DFT results

MgRbSbSe3 in P21/m; r2SCAN+rVV10; 4p-projected electron count per Rb site in the occupied bands: 6.0; rubidium 4p band centre (filled states only, valence band top at zero): -10.69 eV; 5s-projected electron count per Sb site in the occupied bands: 1.9; antimony 5s band centre (filled states only, valence band top at zero): -7.89 eV; 5p-projected electron count per Sb site in the occupied bands: 2.4; 4p-projected electron count per Se site in the occupied bands: 4.9
IrBa2Si in R3m; r2SCAN+rVV10; 5p-projected electron count per Ba site in the occupied bands: 6.0; DOS-weighted average of E − EF over occupied Ba 5p states: -13.97 eV; 5d-projected electron count per Ir site in the occupied bands: 8.4; DOS-weighted average of E − EF over occupied Ir 5d states: -2.70 eV; 3p-projected electron count per Si site in the occupied bands: 3.3; DOS-weighted average of E − EF over occupied Si 3p states: -3.03 eV
NpPtCsO6 in Imma; r2SCAN meta-GGA; 5p-projected electron count per Cs site in the occupied bands: 5.9; DOS-weighted average of E − EF over occupied Cs 5p states: -6.95 eV; 5d-projected electron count per Pt site in the occupied bands: 7.3; DOS-weighted average of E − EF over occupied Pt 5d states: -4.31 eV; 6d-projected electron count per Np site in the occupied bands: 1.7; DOS-weighted average of E − EF over occupied Np 6d states: -3.97 eV
RuLa2Ra4SbO12 in R-3m; r2SCAN meta-GGA; 5d-projected electron count per La site in the occupied bands: 1.4; lanthanum 5d band centre (filled states only, valence band top at zero): -3.02 eV; 4f-projected electron count per La site in the occupied bands: 0.3; lanthanum 4f band centre (filled states only, valence band top at zero): -1.90 eV; 4d-projected electron count per Ru site in the occupied bands: 5.5; ruthenium 4d band centre (filled states only, valence band top at zero): -3.87 eV
rhombohedral LaAlO3 in R-3c; r2SCAN meta-GGA; 5d-projected electron count per La site in the occupied bands: 1.1; lanthanum 5d band centre (filled states only, valence band top at zero): -2.56 eV; 4f-projected electron count per La site in the occupied bands: 0.2; lanthanum 4f band centre (filled states only, valence band top at zero): -1.60 eV; 3p-projected electron count per Al site in the occupied bands: 0.6; aluminum 3p band centre (filled states only, valence band top at zero): -3.87 eV
Ga2Ru2BaB in P4/mmm; r2SCAN meta-GGA; 4p-projected electron count per Ga site in the occupied bands: 2.1; DOS-weighted average of E − EF over occupied Ga 4p states: -2.72 eV; 2p-projected electron count per B site in the occupied bands: 2.3; DOS-weighted average of E − EF over occupied B 2p states: -3.52 eV
Ca2MgZn2 in C2/c; r2SCAN meta-GGA; 3d-projected electron count per Zn site in the occupied bands: 10; DOS-weighted average of E − EF over occupied Zn 3d states: -7.30 eV
Cu2(HF)2(HF2)F2 in C2/c; r2SCAN+U; 3d-projected electron count per Cu site in the occupied bands: 9.5; copper 3d band centre (filled states only, valence band top at zero): -2.84 eV; 1s-projected electron count per H site in the occupied bands: 0.3; hydrogen 1s band centre (filled states only, valence band top at zero): -9.88 eV; 2p-projected electron count per F site in the occupied bands: 5.7; fluorine 2p band centre (filled states only, valence band top at zero): -6.16 eV
Au7Pd4 in P-1; r2SCAN meta-GGA; 4d-projected electron count per Pd site in the occupied bands: 9.4; DOS-weighted average of E − EF over occupied Pd 4d states: -2.08 eV; 5d-projected electron count per Au site in the occupied bands: 9.7; DOS-weighted average of E − EF over occupied Au 5d states: -4.07 eV
Pu2TlRb3Te6 in C2/m; r2SCAN+rVV10; 5f-projected electron count per Pu site in the occupied bands: 5.2; plutonium 5f band centre (filled states only, valence band top at zero): -1.47 eV; 5s-projected electron count per Te site in the occupied bands: 1.7; tellurium 5s band centre (filled states only, valence band top at zero): -10.06 eV; 5p-projected electron count per Te site in the occupied bands: 4.5; tellurium 5p band centre (filled states only, valence band top at zero): -1.59 eV
ReBi3O8 in I213; r2SCAN meta-GGA; 6s-projected electron count per Bi site in the occupied bands: 1.7; bismuth 6s band centre (filled states only, valence band top at zero): -7.87 eV; 6p-projected electron count per Bi site in the occupied bands: 1.3; bismuth 6p band centre (filled states only, valence band top at zero): -3.03 eV; 5d-projected electron count per Re site in the occupied bands: 3.9; rhenium 5d band centre (filled states only, valence band top at zero): -5.61 eV
TlInPaBr6 in P-31c; r2SCAN+rVV10; 6d-projected electron count per Pa site in the occupied bands: 2.2; 5f-projected electron count per Pa site in the occupied bands: 1.8; protactinium 5f band centre (filled states only, valence band top at zero): -1.23 eV; 4p-projected electron count per Br site in the occupied bands: 5.3; bromine 4p band centre (filled states only, valence band top at zero): -3.45 eV
CuGdSi2 in Cmcm; r2SCAN meta-GGA; 3p-projected electron count per Si site in the occupied bands: 3.0; DOS-weighted average of E − EF over occupied Si 3p states: -4.15 eV
Ta2Ca2O6F in Fd-3m; r2SCAN meta-GGA; 5d-projected electron count per Ta site in the occupied bands: 2.4; DOS-weighted average of E − EF over occupied Ta 5d states: -7.12 eV; 2p-projected electron count per O site in the occupied bands: 5.0; DOS-weighted average of E − EF over occupied O 2p states: -6.32 eV; 2p-projected electron count per F site in the occupied bands: 5.8; DOS-weighted average of E − EF over occupied F 2p states: -9.02 eV
AgPt3Ba6 in P21/m; r2SCAN meta-GGA; 5p-projected electron count per Ba site in the occupied bands: 6.0; DOS-weighted average of E − EF over occupied Ba 5p states: -14.14 eV; 5d-projected electron count per Pt site in the occupied bands: 9.5; DOS-weighted average of E − EF over occupied Pt 5d states: -2.88 eV; 4d-projected electron count per Ag site in the occupied bands: 9.9; DOS-weighted average of E − EF over occupied Ag 4d states: -4.84 eV
Ge3Sb4O12 in I-43d; r2SCAN meta-GGA; 4s-projected electron count per Ge site in the occupied bands: 0.5; germanium 4s band centre (filled states only, valence band top at zero): -7.99 eV; 4p-projected electron count per Ge site in the occupied bands: 1.0; germanium 4p band centre (filled states only, valence band top at zero): -4.63 eV; 5s-projected electron count per Sb site in the occupied bands: 1.6; antimony 5s band centre (filled states only, valence band top at zero): -5.55 eV
IrLaP in I41md; r2SCAN meta-GGA; 5d-projected electron count per La site in the occupied bands: 2.1; DOS-weighted average of E − EF over occupied La 5d states: -2.99 eV; 4f-projected electron count per La site in the occupied bands: 0.2; DOS-weighted average of E − EF over occupied La 4f states: -1.93 eV; 5d-projected electron count per Ir site in the occupied bands: 8.1; DOS-weighted average of E − EF over occupied Ir 5d states: -2.74 eV
Zn6Sc2Ge3 in P-62m; r2SCAN meta-GGA; 3d-projected electron count per Sc site in the occupied bands: 2.0; DOS-weighted average of E − EF over occupied Sc 3d states: -2.19 eV; 3d-projected electron count per Zn site in the occupied bands: 10; DOS-weighted average of E − EF over occupied Zn 3d states: -8.20 eV; 4s-projected electron count per Ge site in the occupied bands: 1.6; DOS-weighted average of E − EF over occupied Ge 4s states: -9.52 eV
Ca2Ge2Sb in P4/mbm; r2SCAN+rVV10; 4s-projected electron count per Ge site in the occupied bands: 1.6; DOS-weighted average of E − EF over occupied Ge 4s states: -8.34 eV; 4p-projected electron count per Ge site in the occupied bands: 3.4; DOS-weighted average of E − EF over occupied Ge 4p states: -2.52 eV; 5s-projected electron count per Sb site in the occupied bands: 1.8; DOS-weighted average of E − EF over occupied Sb 5s states: -9.20 eV
Li2TiV3O8 in R-3m; r2SCAN+U; 3d-projected electron count per Ti site in the occupied bands: 1.9; DOS-weighted average of E − EF over occupied Ti 3d states: -5.23 eV; 3d-projected electron count per V site in the occupied bands: 3.1; DOS-weighted average of E − EF over occupied V 3d states: -3.13 eV; 2p-projected electron count per O site in the occupied bands: 5.0; DOS-weighted average of E − EF over occupied O 2p states: -4.49 eV
YbRa2SbO6 in Fm-3m; r2SCAN meta-GGA; 5p-projected electron count per Sb site in the occupied bands: 1.1; antimony 5p band centre (filled states only, valence band top at zero): -4.31 eV; 2p-projected electron count per O site in the occupied bands: 5.1; oxygen 2p band centre (filled states only, valence band top at zero): -1.89 eV
Ga3Cu4Sr2Ge in P-4m2; r2SCAN meta-GGA; 3d-projected electron count per Cu site in the occupied bands: 9.7; DOS-weighted average of E − EF over occupied Cu 3d states: -3.28 eV; 4s-projected electron count per Ga site in the occupied bands: 1.5; DOS-weighted average of E − EF over occupied Ga 4s states: -6.22 eV; 4p-projected electron count per Ga site in the occupied bands: 2.7; DOS-weighted average of E − EF over occupied Ga 4p states: -2.40 eV
ReLa3O8 in Cmcm; r2SCAN meta-GGA; 2p-projected electron count per O site in the occupied bands: 4.7; oxygen 2p band centre (filled states only, valence band top at zero): -1.92 eV
BiGa2CrO6 in C2/c; r2SCAN+U; 4p-projected electron count per Ga site in the occupied bands: 0.8; gallium 4p band centre (filled states only, valence band top at zero): -4.24 eV; 3d-projected electron count per Cr site in the occupied bands: 4.0; chromium 3d band centre (filled states only, valence band top at zero): -2.08 eV; 2p-projected electron count per O site in the occupied bands: 5.0; oxygen 2p band centre (filled states only, valence band top at zero): -3.14 eV